triclinic H7 O9 P3 Rb2 [P1̄]
functional: DFT (r2SCAN)
E(VB) − E(VB−1): 0.00 eV

trigonal potassium yttrium tantalum oxide K₃YTa₂O₈ [P3̄m1]
functional: DFT (r2SCAN)
E(VB) − E(VB−1): 0.00 eV

orthorhombic bismuth selenochloride [Pnma]
functional: r²SCAN+rVV10
E(VB) − E(VB−1): 0.00 eV

monoclinic sodium neodymium samarium telluride Na₃Nd₂SmTe₆ [C2/m]
functional: r²SCAN+rVV10
E(VB) − E(VB−1): 0.00 eV

monoclinic H6 N2 Se4 Zn1 [P2₁]
functional: r²SCAN+rVV10
E(VB) − E(VB−1): 0.00 eV

triclinic C₄H₁₄F₆N₈S₂Si [P1̄]
functional: r²SCAN+rVV10
E(VB) − E(VB−1): 0.00 eV

monoclinic yttrium titanium fluoride YTiF₇ [P2₁/c]
functional: DFT (r2SCAN)
E(VB) − E(VB−1): 0.00 eV

monoclinic Li1 O8 Se2 Tl1 [C2/m]
functional: DFT (r2SCAN)
E(VB) − E(VB−1): 0.20 eV

Na5SnP3 [P21/c]
functional: DFT (r2SCAN)
E(VB) − E(VB−1): 0.00 eV

triclinic Lu1 Na1 P2 S6 [P1̄]
functional: DFT (r2SCAN)
E(VB) − E(VB−1): 0.15 eV

rhombohedral K2 O6 Sn1 Te1 [R3]
functional: DFT (r2SCAN)
E(VB) − E(VB−1): 0.00 eV

FrIn3Br8 [P-3m1]
functional: r²SCAN+rVV10
E(VB) − E(VB−1): 0.76 eV